First-principles data

| formula | symmetry | system | functional | remark | highest-frequency Γ mode without LO–TO splitting [1/cm] |
|---|---|---|---|---|---|
| CaMg2Hg2 intermetallic | I4/mmm | - | HSE | without LO-TO splitting | 254 |
| Ca3MoO6 | C2/m | - | GGA-PBEsol | without LO-TO splitting | 778 |
| magnesium silver indium selenide Mg2AgInSe4 | I-42m | - | r²SCAN | without LO-TO splitting | 278 |
| MgBeZn2Te4 | R3m | - | r²SCAN | without LO-TO splitting | 466 |
| In2AgCuSe2Te2 | P1 | shear strain of +2.25% between the [010] and [100] directions | MACE-MPA-0 (machine-learned potential) | without LO-TO splitting | 184 |
| magnesium phosphide (Mg3P2) | P-3m1 | - | BEEF-vdW | without LO-TO splitting | 334 |
| ordered Ba2GeSe0.5S3.5 | P1 | - | PET-OMat-S (machine-learned potential) | without LO-TO splitting | 381 |
| Ta2Nb7 intermetallic | C2/m | +1% isotropic strain within the (100) plane | PET-MAD-S 1.6 (machine-learned potential) | without LO-TO splitting | 173 |
| scandium copper selenide ScCuSe2 | P-42_1m | at the lattice parameters of ScCuS2 | GGA-PBEsol | without LO-TO splitting | 325 |
| MoAl | P4/nmm | - | r²SCAN | without LO-TO splitting | 366 |
| InAu2Sb | Pm | -0.75% uniaxial strain along [010] | MACE-MPA-0 (machine-learned potential) | without LO-TO splitting | 125 |
| CaGe3S4 | Pm | -1.2% isotropic strain within the (010) plane | r²SCAN+rVV10 | doubtful: this method may have relaxed the cell to another structure than the given one; without LO-TO splitting | 358 |
| ordered Ge0.2Si0.8C | I-4 | - | r²SCAN | without LO-TO splitting | 858 |
| LaFeGe3 | I4mm | -2.25% biaxial strain in the (001) plane, other dimensions held | SevenNet-0 (machine-learned potential) | without LO-TO splitting | 280 |
| ordered CdS0.4Se0.2Te0.4 | I-4m2 | - | Stillinger-Weber (force field) | without LO-TO splitting | 363 |
| NdPdGa6 | P4/mmm | - | SevenNet-l3i5 (machine-learned potential) | without LO-TO splitting | 235 |
| Ag2Ir5 intermetallic | I4/mmm | - | GGA-PBEsol | without LO-TO splitting | 208 |
| hexagonal FeInO3 | - | P = 3 GPa | GGA-PBEsol | not the ground state; doubtful; without LO-TO splitting | 688 |
| GdScCu2O2Te2 | P4mm | - | HSE | without LO-TO splitting | 490 |
| MoIr intermetallic | Cmmm | - | HSE | without LO-TO splitting | 262 |
| tantalum titanium nitride TaTi2N3 | Amm2 | - | GGA-PBEsol | without LO-TO splitting | 577 |
| B3PAsSb | Imm2 | P = 9 GPa | r²SCAN | without LO-TO splitting | 776 |
| MnAu2Ga | Fm-3m | -1.2% uniaxial strain along [110] | HSE | without LO-TO splitting | 173 |
| ScZn2GaAl intermetallic | Imm2 | at the lattice parameters of LaZn2GaAl | PET-OMat-S (machine-learned potential) | without LO-TO splitting | 234 |